Computed values

r²SCAN run on 3C-SiC (F-43m), vacancy of Si next to interstitial H, 3C polytype, charge -1, C3v symmetry, atom: the defect's H, with 1 C as neighbours finished: largest principal self-force constant with all other atoms frozen = 31.1 eV/Å², middle eigenvalue of the on-site force-constant matrix with all other atoms held fixed = 3.44 eV/Å², minimum principal value of the onsite force-constant tensor Φii (all other atoms clamped) = 3.40 eV/Å², harmonic ZPE(H) − ZPE(D) = 85 meV
r²SCAN run on zinc-blende InP (F-43m), O on P's site next to O on P's site, charge +2, C2v symmetry, atom: one of the defect's two O, with 3 In as neighbours (remark: the structure may be metastable in r2SCAN) finished: largest principal self-force constant with all other atoms frozen = 8.93 eV/Å², middle eigenvalue of the on-site force-constant matrix with all other atoms held fixed = 8.24 eV/Å², minimum principal value of the onsite force-constant tensor Φii (all other atoms clamped) = 2.82 eV/Å²
r²SCAN run on diamond-cubic Ge (Fd-3m), N on Ge's site next to interstitial F, at the measured lattice, charge 0, C1 but nearly Cs symmetry, atom: the defect's N, with 3 Ge as neighbours (remark: the structure may be metastable in r2SCAN) finished: largest principal self-force constant with all other atoms frozen = 16.0 eV/Å², middle eigenvalue of the on-site force-constant matrix with all other atoms held fixed = 14.5 eV/Å², minimum principal value of the onsite force-constant tensor Φii (all other atoms clamped) = 5.94 eV/Å²
r²SCAN run on α-GaN, gallium–boron complex (Ga_i–B_Ga), charge 0, Cs symmetry, atom: the defect's B, with 1 N and 2 Ga as neighbours finished: largest principal self-force constant with all other atoms frozen = 60.1 eV/Å², middle eigenvalue of the on-site force-constant matrix with all other atoms held fixed = 17.6 eV/Å², minimum principal value of the onsite force-constant tensor Φii (all other atoms clamped) = 5.34 eV/Å²
r²SCAN run on cubic BAs (F-43m), hydrogen–vacancy complex (H_i–V_As), charge +1, C3v symmetry, atom: the defect's H, with 1 B as neighbours finished: largest principal self-force constant with all other atoms frozen = 20.8 eV/Å², middle eigenvalue of the on-site force-constant matrix with all other atoms held fixed = 2.47 eV/Å², minimum principal value of the onsite force-constant tensor Φii (all other atoms clamped) = 2.47 eV/Å², harmonic ZPE(H) − ZPE(D) = 71 meV
r²SCAN run on HfZrO4 (Pc), silicon–aluminum complex (Si_Hf–Al_Zr), polar orthorhombic phase, Hf and Zr in alternate (001) planes, charge -1, C1 symmetry, atom: the defect's Si, with 5 O as neighbours finished: largest principal self-force constant with all other atoms frozen = 24.4 eV/Å², middle eigenvalue of the on-site force-constant matrix with all other atoms held fixed = 23.9 eV/Å², minimum principal value of the onsite force-constant tensor Φii (all other atoms clamped) = 20.1 eV/Å²
r²SCAN run on cubic diamond (C), hydrogen–sulfur complex (H_i–S_C), charge 0, Cs symmetry, atom: the defect's H, with 1 S as neighbours finished: largest principal self-force constant with all other atoms frozen = 35.8 eV/Å², middle eigenvalue of the on-site force-constant matrix with all other atoms held fixed = 14.6 eV/Å², minimum principal value of the onsite force-constant tensor Φii (all other atoms clamped) = 11.5 eV/Å², harmonic ZPE(H) − ZPE(D) = 123 meV
r²SCAN run on beta-Ga2O3 (C2/m), Be on Ga's site next to a vacancy of O, charge -1, at a 6-fold site of Ga and a 3-fold site of O, C1 but nearly Cs symmetry, atom: the defect's Be, with 3 O as neighbours finished: largest principal self-force constant with all other atoms frozen = 20.4 eV/Å², middle eigenvalue of the on-site force-constant matrix with all other atoms held fixed = 18.9 eV/Å², minimum principal value of the onsite force-constant tensor Φii (all other atoms clamped) = 5.67 eV/Å²
r²SCAN run on zircon-type HfSiO4, fluorine–aluminum complex (F_O–Al_Si), charge 0, Cs symmetry, atom: the defect's F, with 1 Al, 2 Hf and 2 O as neighbours finished: largest principal self-force constant with all other atoms frozen = 23.1 eV/Å², middle eigenvalue of the on-site force-constant matrix with all other atoms held fixed = 6.21 eV/Å², minimum principal value of the onsite force-constant tensor Φii (all other atoms clamped) = 2.83 eV/Å²
r²SCAN run on cubic Y2O3 (Ia-3), zirconium–aluminum complex (Zr_Y–Al_Y), charge +1, C1 symmetry, atom: the defect's Al, with 4 O as neighbours (remark: the structure may be metastable in r2SCAN) finished: largest principal self-force constant with all other atoms frozen = 23.2 eV/Å², middle eigenvalue of the on-site force-constant matrix with all other atoms held fixed = 19.8 eV/Å², minimum principal value of the onsite force-constant tensor Φii (all other atoms clamped) = 13.2 eV/Å²
r²SCAN run on beta-Si3N4, oxygen–phosphorus complex (O_i–P_Si), charge 0, Cs symmetry, atom: the defect's P, with 1 O and 3 N as neighbours finished: largest principal self-force constant with all other atoms frozen = 66.1 eV/Å², middle eigenvalue of the on-site force-constant matrix with all other atoms held fixed = 46.9 eV/Å², minimum principal value of the onsite force-constant tensor Φii (all other atoms clamped) = 40.3 eV/Å²
r²SCAN run on baddeleyite (ZrO2), yttrium–nitrogen complex (Y_Zr–N_O), charge +1, at a 3-fold site of O, C1 symmetry, atom: the defect's N, with 1 O, 2 Zr and 1 Y as neighbours finished: largest principal self-force constant with all other atoms frozen = 29.7 eV/Å², middle eigenvalue of the on-site force-constant matrix with all other atoms held fixed = 16.5 eV/Å², minimum principal value of the onsite force-constant tensor Φii (all other atoms clamped) = 5.55 eV/Å²